Calculations on Zr on Ga's site in InGaZnO4 (P2/m) (Ga and Zn ordered in rows, charge +1, atom: Ga with 5 O at 1.87 to 2.43 Å, 3.2 Å from the defect) with PBEsol ΔSCF on r²SCAN geometries (remark: such values missed their lab check, which had only other elements) yield a core-level Ga 2p binding-energy shift (relative to the perfect crystal) of 0.50 eV.
Calculations on the band of the antisymmetric C-H stretch of CH2 bonded to two C (mixed with the antisymmetric C-H stretch of CH2 bonded to C and Si; one mode per cell) at the reacting site after the step O-H* + Si(nPr)Cl3 → O-Si(nPr)Cl2* + HCl on OH-terminated α-cristobalite SiO2(101) with 4.9 single Si-OH groups per nm² (1.6 nm² cell) with r²SCAN+rVV10 (remark: the product may have lower forms) yield a mean length of the stretching bonds of 1.096 Å, a Cartesian force constant between the bond's two atoms (along the bond) of 29.1 eV/Å² and a share of the named motion in the band of 46 %.